Computed values

crystal; space group; method; result; experiment
PdBi; P63/mmc; r2SCAN; "density 11.58 g/cm³; energy relative to competing phases -45 meV atom⁻¹"; density = 11.88 g/cm³ (sobolevskite, X-ray density)
VPa₂O₆; No. 12; r2SCAN+rVV10; "density 9.17 g/cm³; energy relative to competing phases 10 meV atom⁻¹; cohesive energy 7.49 eV atom⁻¹; total density of states (TDOS) at EF 0.32 per eV per atom"; -
BaCrHO2; Cmcm; PBE; "density 5.73 g/cm³; energy relative to competing phases -22 meV atom⁻¹; cohesive energy 4.71 eV atom⁻¹"; -
SnHgLi₂; No. 129; r2SCAN; "density 7.05 g/cm³; cohesive energy 2.04 eV atom⁻¹; total density of states (TDOS) at EF 0.20 per eV per atom"; -
ordered W₀.₂₅Mo₀.₇₅SeI; No. 160; optB86b-vdW; "density 7.42 g/cm³; energy relative to competing phases 26 meV atom⁻¹"; -
LuKO₂; No. 194; PBE; "density 6.52 g/cm³; cohesive energy 5.55 eV atom⁻¹"; -
SnMnCa₂O₆; No. 14; r2SCAN+U; "density 5.12 g/cm³; energy relative to competing phases 24 meV atom⁻¹"; -
TlInS2; I-4m2; r2SCAN; "density 6.04 g/cm³; cohesive energy 3.27 eV atom⁻¹"; -
Ni₂H; No. 129; r2SCAN; "density 8.52 g/cm³; energy relative to competing phases 29 meV atom⁻¹; cohesive energy 3.86 eV atom⁻¹; total density of states (TDOS) at EF 0.77 per eV per atom"; -
AuK; No. 221; PBE; "density 6.05 g/cm³; energy relative to competing phases 13 meV atom⁻¹; cohesive energy 2.24 eV atom⁻¹; total density of states (TDOS) at EF 0.03 per eV per atom"; -
In2IBr; Amm2; r2SCAN+rVV10; "density 5.38 g/cm³; energy relative to competing phases 14 meV atom⁻¹; cohesive energy 2.67 eV atom⁻¹"; -
K2HfF6; P4/mnc; r2SCAN+rVV10; "density 3.95 g/cm³; energy relative to competing phases 97 meV atom⁻¹; cohesive energy 5.20 eV atom⁻¹"; K2HfF6 (C2/c): density = 4.76 g/cm³
K2V2HCl5; Amm2; r2SCAN+U+rVV10; "density 2.60 g/cm³; energy relative to competing phases 38 meV atom⁻¹"; -
ordered K₀.₅Na₀.₅VO₃; No. 5; r2SCAN; "density 2.78 g/cm³; energy relative to competing phases 33 meV atom⁻¹; cohesive energy 5.33 eV atom⁻¹"; -
HgTl₂O₂; No. 14; r2SCAN+rVV10; "density 10.25 g/cm³; cohesive energy 2.83 eV atom⁻¹"; -
TcOsLaO₆; No. 149; r2SCAN; "density 7.05 g/cm³; energy relative to competing phases 15 meV atom⁻¹; cohesive energy 6.01 eV atom⁻¹"; -
Pd3Pb2Te2; R-3m; r2SCAN; "density 9.91 g/cm³; energy relative to competing phases 28 meV atom⁻¹; cohesive energy 3.59 eV atom⁻¹; total density of states (TDOS) at EF 0.53 per eV per atom"; Pd3Pb2Te2 (pašavaite, orthorhombic, Pmmn): density = 9.9 g/cm³
Nd₂La₃Sb₃; No. 193; PBE; "density 6.91 g/cm³; energy relative to competing phases 5 meV atom⁻¹; total density of states (TDOS) at EF 1.17 per eV per atom"; -
HgBiO₂I; No. 11; r2SCAN+D4; "density 8.02 g/cm³; energy relative to competing phases 21 meV atom⁻¹"; -
AuRbI₂; No. 121; r2SCAN+rVV10; "density 5.59 g/cm³; energy relative to competing phases 37 meV atom⁻¹; cohesive energy 2.75 eV atom⁻¹"; -
LiNaGeO₃; No. 8; r2SCAN; "density 3.33 g/cm³; cohesive energy 4.50 eV atom⁻¹"; -
Co₃LiGe₂O₈; No. 15; r2SCAN+U; "density 5.44 g/cm³; energy relative to competing phases 49 meV atom⁻¹"; -
Ga₁₂PdLu₄; No. 229; r2SCAN; "density 9.02 g/cm³; energy relative to competing phases -17 meV atom⁻¹; cohesive energy 3.84 eV atom⁻¹; total density of states (TDOS) at EF 0.16 per eV per atom"; -
Ni₄Fe₃As₄; No. 99; r2SCAN; "density 7.69 g/cm³; energy relative to competing phases 78 meV atom⁻¹; cohesive energy 4.15 eV atom⁻¹; total density of states (TDOS) at EF 0.53 per eV per atom"; -